crystal & space group & case & method & remark & result \\
\hline
Mo (molybdenum) & Im3̄m, cubic & substitutional Pt & PBEsol + defect scattering theory & - & residual resistivity per atomic percent in the dilute limit 6.77 μΩ cm per at.% \\
Ir (iridium) & Fm3̄m, cubic & pair of oxygen atoms substituting for iridium in off-center positions, 108-site supercell, 2.29 Å apart, on lattice sites 2.72 Å apart, sharing no host neighbours, one O beside 2 Ir, one O beside 3 Ir & r2SCAN & - & change in total relaxation volume on association of the two defects 0.0 Å³; max. displacement of a matrix atom 0.14 Å; net Bader charge of oxygen, the lower of its 2 different values -0.77 e; higher of the 2 distinct O Bader charges -0.73 e; shorter of the 2 distinct O–Ir nearest-neighbour distances 1.91 Å; nearest-neighbor O–Ir distance (larger of 2 distinct values) 1.98 Å \\
bixbyite diindium trioxide & Ia3̄, cubic & F dopant on an O site adjacent to a Mg dopant on an In site, energetically preferred configuration in each charge state & HSE06 & the supercell may bias an open shell's anisotropy; not checked against measurements & hydrostatic strain-induced shift in formation energy for charge state q = +1 at ΔV/V = -1.5%, with EF at the valence band maximum -30 meV; hydrostatic strain-induced shift in formation energy for charge state q = +1 at ΔV/V = +1.5%, with EF at the valence band maximum 20 meV; change in defect formation energy at -2% biaxial strain in the (001) plane, most favorable orientation, charge state +1, Fermi level at the VBM -100 meV; change in defect formation energy at +2% biaxial strain in the (001) plane, most favorable orientation, charge state +1, Fermi level at the VBM 11 meV; ΔE_form (-1% strain, uniaxial stress ∥ [110], q = +1, EF at VBM, most stable orientation) -17 meV; ΔE_form (+1% strain, uniaxial stress ∥ [110], q = +1, EF at VBM, most stable orientation) -2 meV \\
low-density amorphous InGaZnO₄ (5.24 g/cm³) & - & O atom (bonded to 1 In, 1 Ga and 1 Zn; 3.63 Å from the defect) at an O vacancy (charge 0; the missing O was bonded to 2 In and 2 Zn; nearest metals In at 1.8 Å, In at 2.2 Å, Zn at 2.5 Å and Zn at 2.6 Å) & r2SCAN & not checked against measurements; a learned potential made the glass; with the core hole its sign may differ & O 1s XPS binding energy shift (initial-state approximation) referenced to the mean of all O sites in the defect-free film 0.48 eV; initial-state ΔBE(O 1s) vs. the same atom without the defect -0.15 eV \\
hydroxylated monoclinic HfO2(001), with 7.6 bridging OH per nm², after adsorbing 5.7 HCl per nm² & - & 1.05 nm² cell & r²SCAN+rVV10 & a rebuilt layer, which a real surface needn't reach & q_O from Bader analysis before modification, averaged over surface O that will bond to 1 added H -1.28 e; average Bader charge on surface O atoms with 1 added H, after surface modification -1.28 e; initial mean bond distance to back-bonded Hf neighbors, intact bonds, for surface O that takes up 1 added H 2.014 Å; final mean length of surviving O–Hf back bonds at surface O coordinated by 1 added H 2.117 Å \\
F⁺ fragment ion production via e⁻ + AlF₂(NH₂) → AlF(NH₂) + F⁺ + 2e⁻ in the gas phase & - & - & ωB97M-V//ωB97X-D3(BJ) & not checked against measurements & thermodynamic threshold (T = 0 K) 24.25 eV \\
breakup of a free Ru(OH) molecule into atomic ruthenium and OH⁻ on electron capture & - & - & PBE0-D3(BJ)//ωB97X-D3(BJ) & not checked against measurements; an atom's spin-orbit lowering may be too small & thermodynamic threshold (T = 0 K) 1.61 eV \\
gas-phase dissociative ionization e⁻ + InMe2(NHMe) → InMe(NHMe) + CH3⁺ + 2 e⁻ & - & - & B2GP-PLYP-D3(BJ)//ωB97X-D3(BJ) & not checked against measurements & thermodynamic threshold (T = 0 K) 12.42 eV \\
bare NiAl(110) following fluorine adsorption, 8.7 × 10¹⁴ cm⁻² F added & - & 0.92 nm² slab cell & r²SCAN+rVV10 & a rebuilt layer, which a real surface needn't reach & N_broken (back bonds, per cell) 33 \\
amorphous phase of In-Ga-Zn-O with 1:3:6 cation stoichiometry & - & Ga atom (with a share of the trapped electrons; neighbours O at 1.82, 1.88 and 1.93 Å; nearest metal Ga at 2.35 Å; 4.18 Å from the defect) at interstitial H (charge -1; as a hydroxyl; nearest metals Zn at 2.3 Å, Zn at 2.4 Å, Ga at 2.4 Å, Zn at 2.7 Å and Zn at 2.9 Å) & LAK on r²SCAN geometries & such values missed their lab check; a learned potential made the glass; metals trap two of the electrons, and in HSE06 such forms are almost never as stable as charge +1 & ⁷¹Ga quadrupolar coupling constant C_Q -23.4 MHz; EFG asymmetry parameter η 0.80 \\
reactant complex of the gas-phase ligand exchange Ru(C2H5)Cp(CO)2 + AlH(CH3)2 → RuHCp(CO)2 + Al(C2H5)(CH3)2 & - & spin singlet & ωB97X-D3(BJ) & - & Al-C internuclear distance for the bond formed in going from reactants to products 3.03 Å; Mayer bond order of the Al–C bond formed in the reaction 0.06 \\
the gas-phase reaction WCl5 + Si(NH2)3 → WCl4 + SiCl(NH2)3 & - & second reactant: a molecular model of a K centre, which is a threefold Si with an unpaired electron; surface modeled: silicon nitride & PW6B95-D3(BJ)//ωB97X-D3(BJ) & not checked against measurements; the pair has a much lower bound form, so the molecule may stay on the site instead; strong spin-orbit coupling is left out & ΔHr(T = 298 K) -234.2 kJ/mol \\
Gd,Si-codoped t-HfO₂ (P42/nmc) with 12.5% Gd and 6.25% Si on the cation sublattice and 3.12% of O sites vacant for charge compensation & - & cell and ions relaxed to zero stress, single Hf₂₆Gd₄Si₂O₆₂ SQS cell & PBEsol & not checked against measurements; the tetragonal cell is distorted, and is tetragonal only on average & shortest pseudocubic lattice parameter 5.103 Å; length of the middle pseudocubic axis 5.105 Å; max(apc, bpc, cpc) 5.146 Å \\
Al2O3 & R-3c & corundum-type structure, in biaxial tension in (10-10), equal strains in the plane, free along its normal & r2SCAN & past the first instability in r2SCAN & mean in-plane Cauchy stress at a biaxial strain of 9.4% 34.3 GPa; mean in-plane Cauchy stress at a biaxial strain of 9.8% 34.5 GPa; mean in-plane Cauchy stress at a biaxial strain of 10% 34.6 GPa; mean in-plane Cauchy stress at a biaxial strain of 10.2% 34.1 GPa; mean in-plane Cauchy stress at a biaxial strain of 10.5% 30.1 GPa; mean in-plane Cauchy stress at a biaxial strain of 11% 21.5 GPa \\
C49 HfSi2 & Cmcm & r2SCAN structure, axes c < a < b & r²SCAN + Boltzmann transport with a constant mean free path & this method missed its lab check; so anisotropic that a polycrystal's value can lie far from the mean & 1/(e·abs(mean RH)) at 295 K 0.388 ×10²² cm⁻³; ratio of Hall mobility to mean free path (in nm) at 295 K 7.23 cm²/(V s) \\
the gas-phase ion-pair formation e⁻ + CoCl(CO)3 → Co(CO)3⁺ + Cl⁻ + e⁻ & - & - & r²SCAN-D4//ωB97X-D3(BJ) & not checked against measurements; a ground state's spin is unsure & thermodynamic threshold (T = 0 K) 7.61 eV \\
trigonal yttrium oxide fluoride & - & Gd dopant on an Y site & HSE06 & this charge state isn't settled & nearest-neighbour Gd–O distance, charge state -1 2.30 Å; Gd off-site displacement, q = -1 0.06 Å; nearest-neighbour Gd–O distance, charge state -2 2.29 Å; Gd off-site displacement, q = -2 0.13 Å \\
the reaction AlCl* + H* → Al* + HCl* on Ru(0001) & - & - & harmonic transition-state theory on optB88-vdW//rev-vdW-DF2 & the same calculation in rev-vdW-DF2 missed its lab check on barriers; no saddle was found on the path & log10(kf/s⁻¹) at 200 °C, per site at unit coverages -9.1; log10(kf/s⁻¹) at 300 °C, per site at unit coverages -4.9; log10(kf/s⁻¹) at 400 °C, per site at unit coverages -1.9; log10 of the site-normalized backward rate constant in s⁻¹ at unit coverages, 300 °C 12.9 \\
single Ti atom on suspended 1H-MoS₂ monolayer with a nearest opposite-face pair of S vacancies at 4% biaxial tension & - & - & r²SCAN+rVV10 & not checked against measurements; leaving the opening costs more & cross-layer diffusion barrier starting at the landing site 1.94 eV \\
CO_ad → Cad + O_ad on the (111) surface of Pt & - & - & RPBE//rev-vdW-DF2 & not checked against measurements & reaction energy E_rxn, non-interacting separate adsorbates 2.13 eV \\
unsupported 8-cation-layer (111) slab cleaved from ferroelectric o-ZrO₂ (Pca21) & - & polarized along c, with F⁻ adsorbates on the positive surface and fluorine substituted for oxygen on the negative, each at a coverage of 1 per 46 Å² & one-shot HSE06 on r²SCAN+rVV10 orbitals and geometries & not checked against measurements & surface formation energy (mean of both faces, relative to the crystal and free HF and H2O at 0 K) 0.74 J/m²; energy with respect to the bulk monoclinic (P21/c) phase and isolated HF and H₂O molecules at 0 K 193.8 meV per cation; bulk energy of the parent phase with respect to monoclinic P21/c bulk 62.4 meV per cation; E(modified film + released H₂O) − E(bare film + consumed HF), per pair of charges added to the faces -3.337 eV; ionization energy shift with respect to the bare film (referenced to the bulk band edge, average of both faces) -0.15 eV \\
gas-phase reaction WCl5(NH3) → WCl5 + NH3 & - & - & PBE0-D3(BJ) & - & reactant W-N distance to the leaving group 2.258 Å; total Wiberg-Mayer bond order to the leaving ligand 0.40; relaxed force constant of the cleaved bond, before cleavage 135 N/m; Bader charge of the leaving ligand in the reactant 0.15 e; electronic dissociation energy to unrelaxed fragments 170 kJ/mol \\
Ta adatom on the Si-terminated (211) surface of CuAl₂-type Ta₂Si & - & topmost atoms moved to the most favorable positions found, as-cut periodicity retained & PBEsol + transition-state theory with r²SCAN vibrations & the same calculation in r2SCAN missed its lab check on pure metals' adatoms; a lower path may exist; this form of the face wouldn't be stable in equilibrium & log10 of the defect diffusivity perpendicular to [1̄11] in cm²/s at 300 °C -19.7; log10 of the mass-transfer surface diffusivity δs·Ds in cm^3/s across [1̄11] at 100 °C, stoichiometric composition -48.3; log10 of the mass-transfer surface diffusivity δs·Ds in cm^3/s across [1̄11] at 300 °C, stoichiometric composition -34.1; log10 of the mass-transfer surface diffusivity δs·Ds in cm^3/s across [1̄11] at 400 °C, stoichiometric composition -30.2 \\
Ga₂O₃ in the amorphous phase & - & O atom (bonded to 3 Ga at 1.86 to 1.89 Å), quenched sample no. 3, free of defects & HSE06 on r²SCAN geometries & such values missed their lab check; a learned potential made the glass & electric quadrupole coupling constant C_Q of the O-17 nucleus 5.62 MHz \\